Simulation summary

Task: estimate the HSE06 on r2SCAN geometries result for an O atom (bonded to 1 In, 1 Ga and 1 Zn; 2.98 Å from the defect) at interstitial H (charge -1; as H on metal; nearest metals Ga at 1.6 Å, Zn at 2.1 Å, Ga at 3.2 Å, Zn at 3.4 Å and In at 3.7 Å) in InGaZnO₄ (amorphous, low density, 4.75 g/cm³) (remark: such values missed their lab check; a learned potential made the glass; usually not the lowest form at this charge).
Answer: quadrupole coupling C_Q of ¹⁷O 3.83 MHz

Task: estimate the DFT-r2SCAN result for an O atom (bonded to 2 In and 2 Zn at 2.02 to 2.14 Å) in amorphous In-Ga-Zn oxide (In:Ga:Zn = 4:2:3) (defect-free, quenched sample 6) (remark: such values missed their lab check; a learned potential made the glass).
Answer: quadrupole coupling C_Q of ¹⁷O -2.74 MHz and field-gradient asymmetry η 0.75

Task: estimate the DFT-r2SCAN result for an O atom (bonded to 3 Ga at 1.84 to 1.91 Å) (the higher in coupling of 2 such) in Ga₂O₃ in the amorphous phase (pristine structure from quench run 1) (remark: such values missed their lab check; a learned potential made the glass).
Answer: quadrupole coupling C_Q of ¹⁷O 5.51 MHz and field-gradient asymmetry η 0.25